WTeO6 in Fm-3m by DFT-PBEsol (remark: doubtful) → d_min(W–any atom) 1.889 Å